Cu4Al (P213), +2% biaxial strain in the (001) plane by DFT (PBEsol) (remark: doubtful) → density of states within about 0.4 eV of the Fermi level 0.296 states/eV per atom, energy relative to the unstrained cell 4.563 meV/atom
tetragonal Sc2CrNi9 (P4/mmm), uniaxial [001] strain of +1.5% by PBEsol+SOC → net moment 0.07 μB/atom
tetragonal CuC4N6 (P42/mnm), lattice parameters set to MnC4N6 values by PET-OMat-S+D3(BJ) (machine-learned potential) → bulk modulus 15 GPa
IrCo3Ni (Imm2), +2% biaxial strain in the (010) plane by DFT (r2SCAN) → density of states within about 0.4 eV of the Fermi level 0.992 states/eV per atom, largest spin moment on one atom 2.012 μB, energy relative to the unstrained cell 4.686 meV/atom, mean in-plane stress, positive in tension 3.463 GPa
TaSn3S2Se6 (P3m1), at 3 GPa by HSE06+D3(BJ) → density of states within about 0.4 eV of the Fermi level 0.139 states/eV per atom
cubic MoCu3Te4 (P-43m) by DFT (LDA) (remark: doubtful: it includes the strain energy of another functional's geometry) → energy of formation 0.02 eV/atom
Zr8SiC3 (R-3m) by DFT (r2SCAN) → density of states within about 0.4 eV of the Fermi level 0.501 states/eV per atom
rhombohedral Sn3Si13 (R3m) by hybrid DFT (HSE06) → theoretical band gap 0.52 eV